Simulation summary

According to PBEsol ΔSCF on HSE06 geometries, an Al atom (bonded to 3 O at 1.86 to 1.89 Å and 1 Zr at 3.15 Å; 1.7 Å from the defect's centre; 1.6 Å into the amorphous Al2O3 from the interface) at an O vacancy (charge 0; 0.1 Å into the amorphous Al2O3 from the interface) in a stack of bilayer of a-ZrO$_{2}$ on top of a-Al$_{2}$O$_{3}$ (remark: atoms' shifts narrowly missed their lab check; one small model of the interface; the frozen core made Al's shifts 12% off in test molecules) has an Al 2p chemical shift from the average binding energy in the bulk-like region of the amorphous Al$_{2}$O$_{3}$ in the absence of the defect of -1.06 eV, an initial-state Al 2p CLS vs. the mean line of the defect-free a-Al$_{2}$O$_{3}$ interior of -0.03 eV and a final-state contribution to the Al 2p core-level shift relative to the mean line inside defect-free amorphous Al$_{2}$O$_{3}$ of -1.03 eV. According to r2SCAN+rVV10, initially bare hexagonal La2O3(0001), after replacing 0.8 O per nm² by 2 Br each (1.20 nm² cell) (remark: from a provisional projection) has an ICOHP_avg,before of retained La–O back bonds for surface La that ends up bonded to 1 added Br of -3.12 eV and a mean ICOHP of the intact La–O back bonds after modification, for surface La bonded to 1 added Br of -3.31 eV. At the r²SCAN level, a Ga atom (bonded to 4 O; 3.15 Å from the defect) at interstitial H (charge +1; as a hydroxyl; nearest metals Zn at 2.4 Å, Ga at 2.4 Å, Zn at 2.4 Å, Ga at 2.6 Å and Zn at 3.0 Å) in amorphous Ga-Zn oxide (Ga:Zn = 1:1) (remark: such values missed their lab check; a learned potential made the glass) shows a C_Q(⁷¹Ga) of -10.1 MHz and an asymmetry parameter η of the electric field gradient tensor of 0.47. According to optB86b-vdW on r2SCAN geometries, Hf on Pd's site in Pd2Si (P-62m) (the lowest of the inequivalent sites) (remark: not checked against measurements; the whole cell distorts, so it may depend on the cell's size) has a solution energy of Hf relative to bulk Hf and bulk Pd of -0.15 eV. At the r²SCAN level, InP (P6$_{3}$mc) (WZ, (0001)[2-1-10] shear loading, other σ$_{ij}$ = 0) shows an ε$_{⊥}$ (normal to the slip plane) at shear strain γ = 21% of 0.0 %, an ε$_{⊥}$ (normal to the slip plane) at shear strain γ = 24.5% of -0.2 %, an ε$_{⊥}$ (normal to the slip plane) at shear strain γ = 28% of -0.3 %, an ε$_{⊥}$ (normal to the slip plane) at shear strain γ = 31.5% of -0.6 %, an ε$_{⊥}$ (normal to the slip plane) at shear strain γ = 33.2% of -0.7 % and an ε$_{⊥}$ (normal to the slip plane) at shear strain γ = 35% of -0.9 %. According to r²SCAN, NbAl3 (I4/mmm) (D022 structure, in biaxial tension in (001), equal strains in the plane, free along its normal) has a relative volume change at 0.8% biaxial strain of 1.3 %, a relative volume change at 2% biaxial strain of 3.3 %, a relative volume change at 4% biaxial strain of 6.6 %, a relative volume change at 6% biaxial strain of 9.9 %, a relative volume change at 8% biaxial strain of 13.1 % and a relative volume change at 10% biaxial strain of 16.2 %. According to r²SCAN, the (100) surface of OSr (Fm-3m) (15.5 Å thick slab, relaxed (1×1) surface cell, cleaved between planes 2.58 Å apart, both surfaces terminated by Sr and O, O atom 0.06 Å below the topmost atom) has an outward relaxation relative to the bulk-terminated position of -0.09 Å, a lateral displacement relative to the bulk-terminated position of 0.00 Å, a partial charge from Bader analysis of -1.54 e and a shortest oxygen-strontium distance of 2.487 Å. At the ωB97X-D3(BJ) level, the reaction of WBr3Cl2 with HCl to form WBr2Cl3 and HBr in the gas phase shows an activation entropy at 298 K and 1 bar relative to the separated reactants on the doublet surface of -158.6 J/(mol K) and a zero-point energy correction to the activation enthalpy from separated reactants (doublet pathway) of -2.9 kJ mol⁻¹. At the r2SCAN ΔSCF on HSE06 geometries level, an O atom (bonded to 4 Al at 1.85 to 2.27 Å; 2.4 Å from the defect's centre; 2.2 Å into the amorphous Al2O3 from the interface at the C face (000-1) of 4H-SiC) at an O vacancy (charge +2; 2.1 Å into the amorphous Al2O3 from the interface at the C face (000-1) of 4H-SiC) in a stack of Al2O3 on 4H-SiC(0001) (remark: atoms' shifts narrowly missed their lab check; one small model of the interface; includes a wider rearrangement of the stack) shows a ΔE$_{B}$(O 1s) relative to the same atom in the defect-free system of 1.61 eV. According to r2SCAN molecular dynamics, one impact of a neutral 25 eV Ar atom on clean (-111) surface of monoclinic ZrO$_{2}$ (0° incidence, aim 0.1 Å from the highest Zr atom, line of flight 1.71 Å from O at 0 Å and 0.10 Å from Zr at −0.9 Å relative to the top, T$_{slab}$ = 0 K) (remark: one trajectory, not a mean) has a kinetic energy of the remaining atoms at the end of the simulation (274 fs) of 6.48 eV, a potential energy change at the end of the simulation (274 fs) of 9.15 eV and an energy extracted by the damping forces emulating the rest of the solid over the whole 274 fs run of 3.93 eV. According to LAK on r2SCAN geometries, an O atom (bonded to 2 In, 1 Ga and 1 Zn; 3.99 Å from the defect) at interstitial H (charge -1; as a hydroxyl; nearest metals In at 2.6 Å, In at 2.7 Å, In at 2.8 Å, Zn at 3.2 Å and In at 3.2 Å) in amorphous 4:1:1 indium-gallium-zinc oxide (remark: such values missed their lab check; a learned potential made the glass; it may ionize in a larger cell; metals trap two of the electrons, and in HSE06 such forms are almost never as stable as charge +1) has a ¹⁷O quadrupole coupling constant (C_Q) of -3.20 MHz. At the r2SCAN+rVV10 on r2SCAN geometries level, an additional iridium atom in the amorphous InGaZnO$_{4}$ matrix (E$_{F}$ at midgap) (remark: not checked against measurements; a learned potential made the glass; charge or spin leaves the guest in some cells) shows a q of the most stable charge state of 3 e. According to LDA on r2SCAN+rVV10 geometries, the short-circuited Ir/o-Hf$_{0.5}$Zr$_{0.5}$O$_{2}$/Ir heterostructure (polar Pca2_1 phase, all layers (111)-oriented) (6 cation planes thick, ordered alloy, fcc Ir strained to fit the film, abrupt single-domain model, polarization counted from cubic fluorite, with 1/2 O added for each outermost cation at its top interface, polarized away from the top interface) (remark: not checked against measurements) has a shift in the top-electrode electron injection barrier, referenced to the stoichiometric interface of 0.68 eV. At the HSE06 on r2SCAN geometries level, heavily doped CdTe (F-43m) with 3.12% substitution of Cd by Li ([Li] = 4.5×10²⁰ cm⁻³) (non-SOC calculation, ordered array of charge-neutral dopants, undoped r2SCAN+rVV10 cell parameters) (remark: not checked against measurements) shows an impurity potential seen by holes 0.18 eV from E$_{V}$ at a crystal momentum transfer of 0.48 Å⁻¹ (rms matrix element × V$_{cell}$) of 19 eV Å³. At the r2SCAN+rVV10 level, tetragonal (P42/nmc) ZrO$_{2}$ co-doped with 3.12 at.% Ba and 3.12 at.% W (cation basis) (fully relaxed, single Zr$_{30}$BaWO$_{64}$ SQS) (remark: not checked against measurements) shows a bulk modulus (Voigt–Reuss–Hill average) of 171 GPa and a shear modulus (Voigt–Reuss–Hill average) of 59 GPa. At the r2SCAN+rVV10//rev-vdW-DF2 level, SiH$_{2}$I$_{2}$(ads) → SiHI$_{2}$(ads) + H(ads) on Si-terminated tetragonal MoSi$_{2}$(112), N(CH$_{3}$)$_{2}$-precovered at 4.0 nm⁻² (lateral cell area: 1.24 nm²) (remark: not checked against measurements; the surface itself rearranges) shows a reaction energy for separately adsorbed reactants and products of -0.15 eV. According to ωB97M-V/C-PCM//B3LYP-D4, the Sn-O cleavage reaction in the wet etch of Sn silicate by aqueous HF$_{2}$⁻ (model cluster SnF$_{3}$-OSi(OH)$_{3}$) (3 additional explicit waters, etchant concentration 1 mol/L, via initial coordination of the entering group to the metal) (remark: this method missed its lab check; the change with temperature is unreliable; the metal has fewer neighbors than in many solids, so may react far more easily than its film; the metal may hold too few waters; ωB97M-V's barriers on metals are below measured ones; forms with a further bridge, which can be much lower, were left out) has a log10 of the Eyring rate constant per bond (s⁻¹) at 80 °C and 1 M etchant of 4.3. According to r²SCAN, the osmium interstitial in AlCTa$_{2}$ (P6$_{3}$/mmc) (remark: not checked against measurements) has a dissolution energy of Os, referenced to bulk Os of 1.64 eV. According to LAK on r2SCAN geometries, the metal atom (of those within 4 Å) whose 1s level changes most at an O vacancy (charge +2) in amorphous 1:4:1 indium-gallium-zinc oxide (remark: such values missed their lab check, which had only other elements; a learned potential made the glass; some sites include a lasting rearrangement of the glass) has a ¹¹⁵In C_Q magnitude (mean of 5 In sites) of 280 MHz, a lower end of the range of ¹¹⁵In C_Q magnitudes at 5 indium sites of 169 MHz, a ¹¹⁵In C_Q magnitude (max. of 5 In sites) of 344 MHz and a 1σ dispersion in the magnitude of C_Q (e²qQ/h) for ¹¹⁵In over 5 indium sites of 67 MHz. At the DFT-LDA level, a bilayer of H-WSeTe (Se-W-Te from the bottom) on H-WSeTe (Te-W-Se from the bottom) in AbA CbC stacking (bottom-up stacking notation, uppercase anions) (remark: not checked against measurements) shows an absolute VBM position (referenced to the vacuum above) of -4.290 eV and a CBM energy referenced to the top-surface vacuum level of -3.555 eV. According to r2SCAN+rVV10, tetragonal (P42/nmc) HfO2 with Al on 12.5% of the cation sites and Mo on 6.25% of the cation sites (stress-free, one quasi-random Hf26Al4Mo2O64 cell) (remark: the tetragonal cell is distorted, and is tetragonal only on average) has an O effective coordination number of 2.9 and an average bond length of O of 2.053 Å. According to HSE06 on r2SCAN geometries, an H atom (neighbours Ga at 1.69 Å (which has 3 O), Zn at 1.85 Å (3 O), Zn at 1.92 Å (3 O); nearest O at 2.55 and 2.73 Å) at an O vacancy with one H 3.4 Å away (charge 0; as H on metal; the missing O was bonded to 1 Ga and 3 Zn; the metals nearest to the vacant site are Zn at 1.8 Å, Ga at 1.8 Å, Zn at 2.9 Å, Zn at 3.4 Å and Zn at 3.4 Å) in amorphous 1:1:2 indium-gallium-zinc oxide (remark: not checked against measurements; a learned potential made the glass; this form is never the stable one in HSE06) has a ¹H isotropic hyperfine parameter a of 3.2 MHz, a weakest principal hyperfine coupling to the hydrogen-1 nucleus of 1.9 MHz, a ¹H HFCC (intermediate-magnitude principal component) of 2.2 MHz and a ¹H hyperfine coupling tensor principal component (largest in magnitude) of 5.5 MHz. At the HSE level, carbon at a substitutional site neighboring phosphorus at a substitutional site in alpha-Ge (spin magnetic moments of 1 and 0 μB in charge states 0 and -1, respectively) (remark: the pair isn't bound at some charges; from an extrapolated curve; such barriers missed their lab check, and real ones can be far lower) shows a classical electron capture barrier at charge 0 from the configuration coordinate diagram of 0.01 eV. According to HSE, Os on Hf's site in monoclinic HfO2 (P21/c) (charge -1, spin 1/2, about C1 symmetry, nucleus: Os with 6 O at 2.01 to 2.21 Å, part of the defect and with the most spin) (remark: transition-metal guests' couplings missed their lab check; much of the isotropic part may be the PAW potential's error; the PAW potential made test molecules' isotropic parts too large; the orbital term is left out, and may be large; the isotropic part lacks core polarization; in a test radical the isotropic part was over 25% off the all-electron value) has a smallest-magnitude principal Os-189 HFCC of -115 MHz, a ¹⁸⁹Os A-tensor principal component (middle by magnitude) of -256 MHz and a principal ¹⁸⁹Os hyperfine coupling constant of largest magnitude of -387 MHz. According to r²SCAN, Zr at the [1-100](11-24) STGB in hcp Ru (tilt axis [1-100], boundary plane (11-24)) (solute swapped for a Ru atom 1.2 Å from the plane of the boundary, one per 0.65 nm² of boundary area) (remark: this method missed its lab check) has an impurity segregation energy with respect to the substitutional position in bulk Ru (negative = attractive) of -0.27 eV. At the r²SCAN level, an O atom (bonded to 1 In and 2 Ga; 3.39 Å from the defect) at interstitial H (charge -1; as a hydroxyl; nearest metals Ga at 2.4 Å, Ga at 2.6 Å, Ga at 2.7 Å, Ga at 2.7 Å and Ga at 2.8 Å) in indium gallium oxide (amorphous, 1 In per 5 Ga) (remark: such values missed their lab check; a learned potential made the glass; metals trap two of the electrons, and in HSE06 such forms are almost never as stable as charge +1) shows a ¹⁷O quadrupole coupling constant (C_Q) of 4.04 MHz and an asymmetry parameter η of the electric field gradient tensor of 0.19. According to r2SCAN+rVV10, Hf$_{0.25}$Zr$_{0.75}$O$_{2}$ + 6.25 at.% Y (cation basis), orthorhombic Pbca, antipolar, with 1.56% of O sites empty to balance the dopant charge (fully relaxed, single Zr$_{23}$Hf$_{7}$Y$_{2}$O$_{63}$ SQS) has an Y effective coordination number of 6.4, an average bond length of Y of 2.257 Å, a Zr effective coordination number of 6.7, an average bond length of Zr of 2.148 Å, a Hf effective coordination number of 6.7 and an average bond length of Hf of 2.130 Å. At the ωB97M-V/SMD//B3LYP-D4 level, the HF$_{2}$⁻-induced splitting of the Si–N bond of the water-solvated silicon nitride cluster SiF$_{3}$-N(SiH$_{3}$)$_{2}$ (extra explicit waters: 6, etchant: 1 M, mechanism: associative) (remark: this method missed its lab check; no saddle was found, so a constrained structure stands in for it) shows a ΔG of TS1 for Si-F bond formation at 25 °C with respect to the separate reactants of 38.2 kJ mol⁻¹. At the BEEF-vdW on rescaled rev-vdW-DF2 geometries level, F(ads) on the (Co,Si)-terminated (110) face of CoSi$_{2}$ (F coverage 1.2 atoms/nm², lowest-energy site) (remark: the same calculation in rev-vdW-DF2 missed its lab check on pure metals) shows a binding energy of F with respect to gaseous HF less half a H$_{2}$ molecule, negative if exothermic of -1.20 eV. At the HSE level, a magnesium atom occupying an aluminum lattice site neighboring a nitrogen atom occupying an oxygen lattice site in θ-Al$_{2}$O$_{3}$ (C2/m) (charge +1, spin 1/2, on the O site with 3 Al at a mean 1.83 Å and the Al site with 6 O at a mean 1.93 Å, about C1 symmetry, nucleus: O with 3 Al at 1.73 to 1.87 Å, 2.71 Å from the atom with the most spin) shows a p-orbital spin population in the atom's PAW sphere of 0.018 electrons. According to HSE06 on r2SCAN geometries, an O atom (bonded to 2 In and 2 Zn; 3.14 Å from the defect) at an O vacancy holding two H (charge +2; as one H on metal and a hydroxyl; the missing O was bonded to 3 In and 1 Zn; nearest metals Zn at 1.7 Å, In at 2.0 Å, In at 2.6 Å, In at 3.0 Å and In at 3.6 Å) in indium zinc oxide (amorphous, 1 In per 3 Zn) (remark: such values missed their lab check; a learned potential made the glass) has a ¹⁷O quadrupole coupling constant (C_Q) of 2.69 MHz. According to RPBE//r2SCAN+rVV10, the reaction 1/2 F2(g) → F(surface) on (2×2) fcc-hollow O adlayer (0.25 ML) on Ir(111) with a further 15.7 F per nm² adsorbed (A = 1.02 nm² per surface cell) (remark: r2SCAN+rVV10 missed its lab check; a rebuilt layer, which a real surface needn't reach) has an integral reaction energy at this coverage, averaged from zero coverage of -1.75 eV and a coverage-averaged reaction energy, 11.8 nm⁻² → this coverage of -1.52 eV.